Formula & Symmetry & System & Method & Result & observed \\
\hline
orthorhombic SiO2 & P2_12_12_1, orthorhombic & +1% biaxial strain parallel to (001) & PBEsol & mean electron mass 0.55 m_e & SiO2 (amorphous): electron mass = 0.5 m_e (film, tunnelling effective mass, thermally grown thin oxide, Fowler-Nordheim tunnelling) \\
tetragonal NaHg2GaS4 & I-42m, tetragonal & (001) biaxial strain, ε_∥ = +2.25%, ε_⊥ = 0 & LDA & hole mass (harmonic mean over directions) 0.278 m_e & - \\